When LiHg2AlSe4 (I-4) (+1% biaxial strain in the (110) plane) is calculated with DFT-PBEsol, the minimum optical phonon frequency ω_min at the Γ point (imaginary modes negative) is 28.61 cm-1.
When TaVWRu (P4mm, tetragonal) is calculated with DFT (LDA), the atomic volume is 14.6 Å³/atom.
We ran DFT (LDA) on Ga2B2P3Sb (R3m, rhombohedral) and found that its calculated smallest valence-to-conduction band gap at the same k-point is 0.585 eV.
When RuIrNiAl3 (P3m1, trigonal) is calculated with PET-OMat-S (machine-learned potential), the minimum optical phonon frequency ω_min at the Γ point (imaginary modes negative) is 153.1 cm-1.
Measurements on ZnSe (wurtzite, P63mc) at ambient pressure find a band gap of 2.8 eV (300 K, direct). When wurtzite zinc selenide (P63mc, hexagonal) (at p = 2 GPa) is calculated with PBE0, the calculated bandgap energy is 3.12 eV.
We ran WC on YAu5 (F-43m, cubic) and found that its density of states N(E) averaged over approximately E_F ± 0.2 eV is 0.539 states/eV per atom.
In the lab, unstrained Te (hexagonal, P3121) shows a band gap of 0.33 eV. We ran DFT-HSE06 on tellurium (P3121, trigonal) (+0.5% strain applied along the [0001] axis) and found that its calculated bandgap energy is 0.96 eV.
We ran r2SCAN-L on NbNiRhAl3 (I4/mmm, tetragonal) and found that its density of states N(E) averaged over approximately E_F ± 0.4 eV is 0.520 states/eV per atom and its mixing energy relative to NbNi2Al3 and NbRh2Al3 in the P4/mmm structure is 33.09 meV atom⁻¹.
When RbOsF6 (R-3m, rhombohedral) is calculated with r2SCAN+D3(BJ), the atomic volume is 16.1 Å³/atom.
We ran SCAN+rVV10 on HfTiS4 (P-3m1, trigonal) ((0001) biaxial strain, ε = +3.6%) and found that its atomic volume is 22.0 Å³/atom.
When Cd3HgS2Te2 (P3m1, trigonal) (uniaxial [0001] strain of +2%, laterally clamped) is calculated with DFT-PBEsol, the minimum optical phonon frequency ω_min at the Γ point (imaginary modes negative) is 20.48 cm-1.
When In4Te2SeS (R3m, rhombohedral) is calculated with rVV10 (remark: without LO-TO splitting), the highest phonon wavenumber at q = 0 (without LO–TO splitting) is 214 cm-1.
When CsPbCO3F (P-6m2, hexagonal) is calculated with DFT-r2SCAN, the calculated smallest valence-to-conduction band gap at the same k-point is 4.291 eV.
When NiPdSn (I4/mmm, tetragonal) is calculated with vdW-DF3-opt1, the atomic volume is 15.9 Å³/atom.
When MgCdHgZnTe4 (Pm, monoclinic) is calculated with DFT-r2SCAN, the electron effective mass m* is 0.10 mₑ.
We ran DD-RSH-CAM on Rb2ZrCl2Br4 (C2/m) (+2% uniaxial strain along [010], other dimensions held) and found that its calculated smallest valence-to-conduction band gap at the same k-point is 5.777 eV.
When Sr3Ag2Sn2P4 (P-3m1, trigonal) (keeping the Sr3Ag2Zn2P4 lattice) is calculated with DFT-PBEsol, the calculated bandgap energy is 0.00 eV.
When TiMoGeC3 (P3m1, trigonal) ((0001) biaxial strain, ε = +0.8%) is calculated with PET-MAD-S 1.6 (machine-learned potential), the atomic volume is 12.8 Å³/atom.
We ran DFT-r2SCAN on Cs2AuScH6 (Cm, monoclinic) and found that its minimum optical phonon frequency ω_min at the Γ point (imaginary modes negative) is 36.26 cm-1, its orientationally averaged electronic relative permittivity ε_r,∞ is 3.193 and its directionally averaged long-wavelength refractive index is 1.787.
We ran DFT (LDA) on Zn2Ge2P3Sb (C2, monoclinic) (-2.4% strain applied along the [010] axis) and found that its calculated bandgap energy is 0.51 eV.
When MgCdSnSe2S (Cm) is calculated with r2SCAN+D3(BJ)-ATM, the atomic volume is 22.5 Å³/atom.
We ran mBEEF on Pb2BiNbO6 (P4/mmm, tetragonal) and found that its density of states N(E) averaged over approximately E_F ± 0.2 eV is 0.171 states/eV per atom.
When HfSiC2 (P63mc) is calculated with DFT-PBEsol (remark: without LO-TO splitting), the highest phonon wavenumber at q = 0 (without LO–TO splitting) is 839 cm-1.
When YTiNbIr2 (I-4m2, tetragonal) is calculated with DFT-HSE06, the calculated bandgap energy is 0.00 eV.
When Ca2Hf3O8 (C2/m, monoclinic) is calculated with DFT-HSE06, the calculated bandgap energy is 5.82 eV.
When Zn4AsPN6 (Cm, monoclinic) is calculated with DFT-r2SCAN, the formation enthalpy is -0.32 eV/atom.
We ran DFT-PBEsol on LiMg2Hf3Ir6 (Immm) and found that its elastic Debye temperature θ_D is 319.9 K.
When A15 V3Ir (+1.5% strain applied along the [001] axis) is calculated with r2SCAN+SOC, the density of states N(E) averaged over approximately E_F ± 0.2 eV is 0.533 states/eV per atom, the strain energy E_s is 3.895 meV atom⁻¹ and the uniaxial stress (tension positive) is 6.125 GPa.
We ran DFT-HSE06 on InAl3P2Bi2 (Amm2) and found that its transverse sound velocity v_t of the polycrystalline aggregate is 2.498 km/s and its elastic Debye temperature θ_D is 276.0 K.
We ran TM on TiPtZn (P-3m1, trigonal) and found that its formation enthalpy is -0.66 eV/atom.
We ran DFT-r2SCAN on Ca2Bi2O7 (C2/m, monoclinic) (keeping the Ca2V2O7 lattice) (remark: without LO-TO splitting) and found that its highest phonon wavenumber at q = 0 (without LO–TO splitting) is 763 cm-1.
We ran DFT-PBEsol on Sc2FeRuIn2 (Amm2) (+2.4% uniaxial strain along [100]) and found that its atomic volume is 17.4 Å³/atom.